Ni3FeH (Pm-3m) by r²SCAN, from the Fermi surface -> mean free-carrier plasma frequency ωpl 3.90 eV
CdAu2Rb2 (Immm) by r²SCAN, from the Fermi surface -> mean free-carrier plasma frequency ωpl 4.74 eV